First-principles data

At the r²SCAN ΔSCF level, a random atom in amorphous ternary oxide containing indium and gallium in a mole ratio of 1 to 2 (defect-free) (remark: not checked against measurements; a learned potential made the glass) shows a ΔEB(In 3d) relative to the In average in the defect-free film (mean of 16 sites) of 0.04 eV, an In 3d chemical shift with respect to the average In 3d binding energy in the defect-free film, lowest of 16 sites of -0.39 eV, a XPS binding-energy shift of In 3d from the indium average in the defect-free film (highest value among 16 sites) of 0.47 eV, a 1σ width of the In 3d core-level shift (CLS) distribution for 16 sites of 0.26 eV, a site-averaged In 3d CLS in 5-fold oxygen coordination (6 sites, site BE minus mean In BE in the defect-free film) of 0.14 eV and a site-averaged In 3d CLS in 6-fold oxygen coordination (9 sites, site BE minus mean In BE in the defect-free film) of 0.00 eV.

At the r²SCAN ΔSCF level, an In atom (with a share of the trapped electrons; neighbours O at 2.13, 2.21, 2.28 and 2.31 Å; nearest metal Ga at 2.60 Å; 1.92 Å from the defect) at an O vacancy with one H 3.2 Å away (charge -1; as H on metal; the missing O was bonded to 2 In, 1 Ga and 1 Zn; the metals nearest to the vacant site are Ga at 1.5 Å, In at 1.9 Å, In at 2.1 Å, Ga at 3.7 Å and In at 3.8 Å) in amorphous InGaZnO_x (In/Ga/Zn molar ratio 4/1/1) (remark: not checked against measurements; a learned potential made the glass; it may ionize in a larger cell; metals trap two of the electrons, and in HSE06 such forms are almost never as stable as charge +1; includes a lasting rearrangement of the glass; without the cell's charged background, about 0.2 eV higher per unit of positive charge) shows an indium 3d core-level binding energy minus its mean value in the film without defects of -0.15 eV.

At the LAK ΔSCF on r²SCAN geometries level, an In atom (with a share of the trapped electrons; neighbours O at 2.10, 2.18, 2.29, 2.35 and 2.39 Å; nearest metal In at 2.79 Å; 2.73 Å from the defect) at interstitial H (charge -1; as a hydroxyl; nearest metals Ga at 2.3 Å, Ga at 2.6 Å, In at 2.6 Å, Ga at 2.7 Å and In at 2.7 Å) in amorphous ternary oxide containing indium and gallium in a mole ratio of 1 to 1 (remark: not checked against measurements; a learned potential made the glass; metals trap two of the electrons, and in HSE06 such forms are almost never as stable as charge +1; includes a lasting rearrangement of the glass; without the cell's charged background, about 0.2 eV higher per unit of positive charge) shows an indium 3d core-level binding energy minus its mean value in the film without defects of -0.30 eV.

According to r²SCAN ΔSCF, an In atom (with a share of the trapped electrons; neighbours O at 2.07, 2.12 and 2.22 Å; nearest metal In at 2.86 Å; 3.28 Å from the defect) at interstitial H (charge -1; as a hydroxyl; nearest metals In at 2.6 Å, In at 2.6 Å, In at 2.8 Å, In at 2.9 Å and In at 3.3 Å) in amorphous ternary oxide containing indium and gallium in a mole ratio of 2 to 1 (remark: not checked against measurements; a learned potential made the glass; metals trap two of the electrons, and in HSE06 such forms are almost never as stable as charge +1; without the cell's charged background, about 0.2 eV higher per unit of positive charge) has an indium 3d core-level binding energy minus its mean value in the film without defects of -0.55 eV.

At the LAK ΔSCF on r²SCAN geometries level, an In atom (neighbours O at 2.08, 2.12, 2.14, 2.15 and 2.22 Å; nearest metal Zn at 3.27 Å; 2.44 Å from the defect) at an O vacancy (charge +2; the missing O was bonded to 3 In; nearest metals In at 2.4 Å, In at 2.5 Å, In at 3.0 Å, Zn at 3.1 Å and In at 3.2 Å) in amorphous In-Ga-Zn oxide (In:Ga:Zn = 3:1:1) (remark: not checked against measurements; a learned potential made the glass; without the cell's charged background, about 0.2 eV higher per unit of positive charge) shows an indium 3d core-level binding energy minus its mean value in the film without defects of 0.33 eV.

At the r²SCAN ΔSCF level, an In atom (neighbours O at 2.08, 2.14, 2.26, 2.29 and 2.32 Å; H at 1.85 Å; nearest metal In at 3.04 Å; 1.85 Å from the defect) at an O vacancy holding one H (charge -1; as H on metal; the missing O was bonded to 4 In; nearest metals In at 1.9 Å, In at 2.2 Å, In at 2.4 Å, In at 2.4 Å and In at 3.4 Å) in In2O3 in the amorphous phase (remark: not checked against measurements; a learned potential made the glass; it may ionize in a larger cell; metals trap two of the electrons, and in HSE06 such forms are almost never as stable as charge +1; includes a lasting rearrangement of the glass; without the cell's charged background, about 0.2 eV higher per unit of positive charge) shows an indium 3d core-level binding energy minus its mean value in the film without defects of -0.26 eV.

At the LAK ΔSCF on r²SCAN geometries level, an In atom (neighbours O at 2.08, 2.13, 2.16, 2.18, 2.29 and 2.33 Å; nearest metal In at 3.14 Å) in amorphous In-Ga-Zn oxide (In:Ga:Zn = 2:1:3) (defect-free, quenched sample 5) (remark: not checked against measurements; a learned potential made the glass) shows an indium 3d core-level binding energy minus its mean value in the film without defects of -0.28 eV.

According to LAK ΔSCF on r²SCAN geometries, an In atom (with a share of the trapped electrons; neighbours O at 2.15, 2.16, 2.19 and 2.27 Å; nearest metal Ga at 2.65 Å; 1.77 Å from the defect) at an O vacancy holding one H (charge -1; as H on metal; the missing O was bonded to 1 In and 2 Ga; nearest metals Ga at 1.7 Å, In at 1.8 Å, Ga at 2.2 Å, Ga at 3.2 Å and Ga at 3.3 Å) in amorphous In-Ga oxide (In:Ga = 1:5) (remark: not checked against measurements; a learned potential made the glass; metals trap two of the electrons, and in HSE06 such forms are almost never as stable as charge +1; without the cell's charged background, about 0.2 eV higher per unit of positive charge) has an indium 3d core-level binding energy minus its mean value in the film without defects of -0.36 eV.

According to HSE06 ΔSCF on r²SCAN geometries, an In atom (with a share of the trapped electrons; neighbours O at 2.06, 2.14 and 2.17 Å; nearest metal In at 2.84 Å; 1.57 Å from the defect) at an O vacancy with one H 4.2 Å away (charge -1; as H on metal; the missing O was bonded to 2 In and 1 Zn; the metals nearest to the vacant site are In at 1.6 Å, In at 1.8 Å, Zn at 2.2 Å, Zn at 2.6 Å and In at 3.4 Å) in underdense amorphous InGaZnO4 of density 5.24 g/cm³ (remark: not checked against measurements; a learned potential made the glass; metals trap two of the electrons, and in HSE06 such forms are almost never as stable as charge +1; without the cell's charged background, about 0.2 eV higher per unit of positive charge) has an indium 3d core-level binding energy minus its mean value in the film without defects of -0.50 eV.

According to r²SCAN ΔSCF, an In atom (with a share of the trapped electrons; neighbours O at 2.15, 2.23, 2.23 and 2.38 Å; nearest metal Ga at 2.70 Å; 1.59 Å from the defect) at an O vacancy with one H 2.5 Å away (charge -1; as H on metal; the missing O was bonded to 2 In, 1 Ga and 1 Zn; the metals nearest to the vacant site are In at 1.6 Å, Ga at 1.7 Å, Zn at 2.3 Å, In at 2.6 Å and In at 3.5 Å) in amorphous InGaZnO_x (In/Ga/Zn molar ratio 2/3/1) (remark: not checked against measurements; a learned potential made the glass; metals trap two of the electrons, and in HSE06 such forms are almost never as stable as charge +1; without the cell's charged background, about 0.2 eV higher per unit of positive charge) has an indium 3d core-level binding energy minus its mean value in the film without defects of -0.08 eV.

At the r²SCAN ΔSCF level, an In atom (neighbours O at 2.15, 2.18, 2.21, 2.24, 2.28 and 2.28 Å; nearest metal Zn at 3.00 Å) in amorphous ternary oxide containing indium and zinc in a mole ratio of 1 to 2 (pristine structure from quench run 5) (remark: not checked against measurements; a learned potential made the glass) shows an indium 3d core-level binding energy minus its mean value in the film without defects of 0.02 eV.

At the r²SCAN ΔSCF level, an In atom (with a share of the trapped electrons; neighbours O at 2.11, 2.15, 2.17 and 2.23 Å; nearest metal In at 2.93 Å; 2.76 Å from the defect) at interstitial H (charge -1; as a hydroxyl; nearest metals In at 2.5 Å, In at 2.7 Å, In at 2.8 Å, Ga at 2.8 Å and Ga at 2.9 Å) in amorphous In-Ga-Zn oxide (In:Ga:Zn = 10:1:1) (remark: not checked against measurements; a learned potential made the glass; it may ionize in a larger cell; metals trap two of the electrons, and in HSE06 such forms are almost never as stable as charge +1; without the cell's charged background, about 0.2 eV higher per unit of positive charge) shows an indium 3d core-level binding energy minus its mean value in the film without defects of -0.31 eV.

According to HSE06 ΔSCF on r²SCAN geometries, a metal with a share of the trapped electrons at an O vacancy (charge 0) in amorphous ternary oxide containing indium and gallium in a mole ratio of 3 to 1 (remark: not checked against measurements; a learned potential made the glass; most sites may ionize in a larger cell; some sites aren't minima in HSE06; some sites include a lasting rearrangement of the glass) has an average In 3d binding energy shift for 36 sites occupied by In, with respect to the In average in the defect-free film of -0.39 eV, a ΔEB(In 3d) relative to the In average in the defect-free film (minimum of 36 In sites) of -0.77 eV, an In 3d core-level binding energy shift relative to the In average in the defect-free film (maximum over 36 sites where the atom is In) of 0.15 eV, an intersite spread in the chemical shift of the In 3d photoelectron binding energy (1σ, restricted to the 36 sites where that atom is In) of 0.21 eV, a site-averaged In 3d CLS in 3-fold oxygen coordination (5 sites, site BE minus mean In BE in the defect-free film) of -0.32 eV and a site-averaged In 3d CLS in 4-fold oxygen coordination (17 sites, site BE minus mean In BE in the defect-free film) of -0.41 eV.

According to HSE06 ΔSCF on r²SCAN geometries, an In atom (with a share of the trapped electrons; neighbours O at 2.09, 2.22, 2.25, 2.37 and 2.40 Å; nearest metal In at 2.89 Å; 3.95 Å from the defect) at interstitial H (charge -1; as a hydroxyl; nearest metals In at 2.5 Å, In at 2.5 Å, In at 2.6 Å, In at 2.9 Å and In at 2.9 Å) in amorphous In-Zn oxide (In:Zn = 5:1) (remark: not checked against measurements; a learned potential made the glass; the structure isn't a minimum in HSE06; it may ionize in a larger cell; metals trap two of the electrons, and in HSE06 such forms are almost never as stable as charge +1; includes a lasting rearrangement of the glass; without the cell's charged background, about 0.2 eV higher per unit of positive charge) has an indium 3d core-level binding energy minus its mean value in the film without defects of -0.62 eV.

At the r²SCAN ΔSCF level, the metal atom (of those within 4 Å) whose 1s level changes most at an O vacancy (charge +2) in amorphous ternary oxide containing indium and zinc in a mole ratio of 1 to 1 (remark: not checked against measurements; a learned potential made the glass; without the cell's charged background, about 0.2 eV higher per unit of positive charge; some sites aren't minima in HSE06; some sites include a lasting rearrangement of the glass) shows an average In 3d binding energy shift for 15 sites occupied by In, with respect to the In average in the defect-free film of 0.29 eV, a ΔEB(In 3d) relative to the In average in the defect-free film (minimum of 15 In sites) of -0.28 eV, an In 3d core-level binding energy shift relative to the In average in the defect-free film (maximum over 15 sites where the atom is In) of 0.58 eV, a site-averaged In 3d CLS in 4-fold oxygen coordination (5 sites, site BE minus mean In BE in the defect-free film) of 0.38 eV and a site-averaged In 3d CLS in 5-fold oxygen coordination (8 sites, site BE minus mean In BE in the defect-free film) of 0.30 eV.

According to r²SCAN ΔSCF, an In atom (neighbours O at 2.09, 2.13, 2.20, 2.21, 2.28 and 2.47 Å; nearest metal Zn at 3.05 Å) in amorphous ternary oxide containing indium and zinc in a mole ratio of 1 to 3 (pristine structure from quench run 7) (remark: not checked against measurements; a learned potential made the glass) has an indium 3d core-level binding energy minus its mean value in the film without defects of 0.10 eV.

At the LAK ΔSCF on r²SCAN geometries level, an In atom (neighbours O at 2.05, 2.06, 2.15, 2.18 and 2.28 Å; nearest metal Ga at 2.86 Å; 2.43 Å from the defect) at an O vacancy (charge +2; the missing O was bonded to 4 In; nearest metals In at 2.3 Å, In at 2.4 Å, In at 2.6 Å, In at 2.7 Å and Ga at 3.3 Å) in amorphous In-Ga-Zn oxide (In:Ga:Zn = 3:2:1) (remark: not checked against measurements; a learned potential made the glass; the structure isn't a minimum in HSE06; without the cell's charged background, about 0.2 eV higher per unit of positive charge) shows an indium 3d core-level binding energy minus its mean value in the film without defects of 0.52 eV.

According to r²SCAN ΔSCF, an In atom (with a share of the trapped electrons; neighbours O at 2.14, 2.23, 2.42 and 2.47 Å; nearest metal Zn at 2.71 Å; 4.24 Å from the defect) at interstitial H (charge -1; as a hydroxyl; nearest metals Ga at 2.4 Å, Zn at 2.5 Å, Ga at 2.8 Å, In at 2.8 Å and Zn at 3.0 Å) in amorphous InGaZnO_x (In/Ga/Zn molar ratio 1/4/1) (remark: not checked against measurements; a learned potential made the glass; metals trap two of the electrons, and in HSE06 such forms are almost never as stable as charge +1; without the cell's charged background, about 0.2 eV higher per unit of positive charge) has an indium 3d core-level binding energy minus its mean value in the film without defects of -0.68 eV.

At the LAK ΔSCF on r²SCAN geometries level, an In atom (neighbours O at 2.11, 2.18, 2.22, 2.32 and 2.50 Å; H at 1.75 Å; nearest metal In at 3.17 Å; 1.75 Å from the defect) at interstitial H (charge -1; as H on metal; nearest metals In at 1.8 Å, In at 2.1 Å, In at 2.8 Å, Ga at 3.1 Å and In at 3.2 Å) in amorphous InGaZnO_x (In/Ga/Zn molar ratio 2/1/1) (remark: not checked against measurements; a learned potential made the glass; usually not the lowest form at this charge; without the cell's charged background, about 0.2 eV higher per unit of positive charge) shows an indium 3d core-level binding energy minus its mean value in the film without defects of -0.11 eV.

At the r²SCAN ΔSCF level, the metal atom (of those within 4 Å) whose 1s level changes most at interstitial H (charge +1) in amorphous In-Ga-Zn oxide (In:Ga:Zn = 4:2:3) (remark: not checked against measurements; a learned potential made the glass; without the cell's charged background, about 0.2 eV higher per unit of positive charge; some sites aren't minima in HSE06; some sites include a lasting rearrangement of the glass) shows an average In 3d binding energy shift for 10 sites occupied by In, with respect to the In average in the defect-free film of 0.15 eV, a ΔEB(In 3d) relative to the In average in the defect-free film (minimum of 10 In sites) of -0.42 eV, an In 3d core-level binding energy shift relative to the In average in the defect-free film (maximum over 10 sites where the atom is In) of 0.39 eV and a site-averaged In 3d CLS in 5-fold oxygen coordination (6 sites, site BE minus mean In BE in the defect-free film) of 0.17 eV.

According to HSE06 ΔSCF, an In atom (bonded to 5 O at 2.07 to 2.25 Å; bonded to the added O; 0.6 Å into the amorphous InGaZn4O7 from the interface) at interstitial O (charge -2; 2.2 Å into the amorphous InGaZn4O7 from the interface) in a stack of a-Al2O3/a-InGaZn4O7 stack (remark: atoms' shifts narrowly missed their lab check; one small model of the interface; includes a wider rearrangement of the stack) has an indium 3d binding energy minus its average over the interior of the amorphous InGaZn4O7 lacking the defect of -0.47 eV.

At the r²SCAN ΔSCF on HSE06 geometries level, an In atom (bonded to 5 O at 2.02 to 2.20 Å; 2.9 Å from the defect's centre; 1.1 Å into the amorphous In3GaZn2O8 from the interface) at interstitial O (charge 0; 1.0 Å into the amorphous HfO2 from the interface) in a stack of a-HfO2/a-In3GaZn2O8 stack (remark: atoms' shifts narrowly missed their lab check; one small model of the interface) shows an indium 3d binding energy minus its average over the interior of the amorphous In3GaZn2O8 lacking the defect of -0.02 eV.

According to r²SCAN ΔSCF, an In atom (neighbours O at 2.06, 2.06, 2.19 and 2.22 Å; H at 1.85 and 2.37 Å; nearest metal In at 3.12 Å; 1.85 Å from the defect) at an O vacancy holding two H (charge 0; as two H on metals; the missing O was bonded to 1 In, 1 Ga and 1 Zn; nearest metals Ga at 1.7 Å, Zn at 2.1 Å, In at 2.2 Å, Zn at 3.4 Å and Ga at 3.5 Å) in amorphous InGaZnO_x (In/Ga/Zn molar ratio 2/1/2) (remark: not checked against measurements; a learned potential made the glass) has an indium 3d core-level binding energy minus its mean value in the film without defects of -0.09 eV.

At the PBEsol ΔSCF on HSE06 geometries level, an In atom (bonded to 5 O at 2.04 to 2.32 Å; 3.2 Å from the defect's centre; 0.9 Å into the amorphous InGaZnO4 from the interface) at an O vacancy with added N (charge +4; spin moment 1 μB; 3.4 Å into the amorphous InGaZnO4 from the interface) in a stack of a-Al2O3/a-InGaZnO4 stack (remark: atoms' shifts narrowly missed their lab check; one small model of the interface; the mean of any spin-split line; includes a wider rearrangement of the stack; an unsure alignment; atoms move off their sites; the defect has rebonded away from its first site) shows an indium 3d binding energy minus its average over the interior of the amorphous InGaZnO4 lacking the defect of 1.07 eV.

At the r²SCAN ΔSCF level, an In atom (with a share of the trapped electrons; neighbours O at 2.07, 2.16, 2.24 and 2.38 Å; nearest metal In at 2.90 Å; 3.94 Å from the defect) at interstitial H (charge -1; as a hydroxyl; nearest metals Zn at 2.3 Å, Zn at 2.4 Å, Zn at 2.5 Å, In at 2.9 Å and Zn at 2.9 Å) in amorphous In-Ga-Zn oxide (In:Ga:Zn = 5:1:6) (remark: not checked against measurements; a learned potential made the glass; it may ionize in a larger cell; metals trap two of the electrons, and in HSE06 such forms are almost never as stable as charge +1; includes a lasting rearrangement of the glass; without the cell's charged background, about 0.2 eV higher per unit of positive charge) shows an indium 3d core-level binding energy minus its mean value in the film without defects of -0.74 eV.

At the LAK ΔSCF on r²SCAN geometries level, an In atom (neighbours O at 2.03, 2.14, 2.16, 2.23 and 2.24 Å; nearest metal Ga at 2.95 Å; 2.18 Å from the defect) at an O vacancy (charge +2; the missing O was bonded to 2 In and 1 Ga; nearest metals In at 2.2 Å, Ga at 2.8 Å, In at 3.0 Å, Zn at 3.2 Å and Ga at 3.3 Å) in amorphous InGaZnO_x (In/Ga/Zn molar ratio 1/3/2) (remark: not checked against measurements; a learned potential made the glass; without the cell's charged background, about 0.2 eV higher per unit of positive charge) shows an indium 3d core-level binding energy minus its mean value in the film without defects of 0.66 eV.

According to HSE06 ΔSCF on r²SCAN geometries, an In atom (neighbours O at 2.08, 2.08, 2.10, 2.22 and 2.38 Å; nearest metal Zn at 3.00 Å; 2.56 Å from the defect) at an O vacancy (charge +2; the missing O was bonded to 1 In, 1 Ga and 2 Zn; nearest metals Zn at 2.1 Å, Zn at 2.3 Å, Ga at 2.3 Å, In at 2.6 Å and Ga at 2.9 Å) in amorphous In-Ga-Zn oxide (In:Ga:Zn = 1:1:4) (remark: not checked against measurements; a learned potential made the glass; without the cell's charged background, about 0.2 eV higher per unit of positive charge) has an indium 3d core-level binding energy minus its mean value in the film without defects of 0.66 eV.

At the r²SCAN ΔSCF level, the P-Mg pair (P_In–Mg_In) in InP (charge +1, atom: In with 4 P at 2.54 to 2.67 Å, 4.1 Å from the defect) (remark: such values missed their lab check, which had only other elements; one k-point can split like atoms by about 0.3 eV) shows an In 3d core-electron binding energy shift (ΔCEBE) relative to the pristine lattice of 0.40 eV, an initial-state contribution to the In 3d core-level shift relative to the perfect crystal of 0.41 eV and a screening contribution to the In 3d binding-energy shift with respect to the pristine crystal of -0.01 eV.

According to r²SCAN ΔSCF, an In atom (neighbours O at 2.05, 2.12, 2.15 and 2.22 Å; H at 1.89 Å; nearest metal In at 3.13 Å; 1.89 Å from the defect) at an O vacancy holding one H (charge +1; as H on metal; the missing O was bonded to 3 In and 1 Zn; nearest metals In at 2.0 Å, Zn at 2.2 Å, In at 2.2 Å, In at 2.7 Å and Zn at 3.3 Å) in amorphous ternary oxide containing indium and zinc in a mole ratio of 2 to 1 (remark: not checked against measurements; a learned potential made the glass; without the cell's charged background, about 0.2 eV higher per unit of positive charge) has an indium 3d core-level binding energy minus its mean value in the film without defects of 0.09 eV.

According to r²SCAN ΔSCF, an In atom (with a share of the trapped electrons; neighbours O at 2.10, 2.10, 2.44 and 2.47 Å; nearest metal Ga at 2.66 Å; 1.86 Å from the defect) at an O vacancy (charge 0; the missing O was bonded to 1 In and 2 Ga; nearest metals Ga at 1.6 Å, In at 1.9 Å, Ga at 2.4 Å, Zn at 2.8 Å and In at 3.6 Å) in amorphous In-Ga-Zn oxide (In:Ga:Zn = 1:2:1) (remark: not checked against measurements; a learned potential made the glass) has an indium 3d core-level binding energy minus its mean value in the film without defects of -0.13 eV.

At the LAK ΔSCF on r²SCAN geometries level, an In atom (with a share of the trapped electrons; neighbours O at 2.12, 2.13, 2.14 and 2.29 Å; nearest metal Ga at 2.64 Å; 1.69 Å from the defect) at an O vacancy (charge 0; the missing O was bonded to 2 In, 1 Ga and 1 Zn; nearest metals In at 1.7 Å, Ga at 1.8 Å, In at 2.7 Å, Zn at 2.7 Å and Ga at 3.6 Å) in amorphous In-Ga-Zn oxide (In:Ga:Zn = 3:1:2) (remark: not checked against measurements; a learned potential made the glass) shows an indium 3d core-level binding energy minus its mean value in the film without defects of -0.66 eV.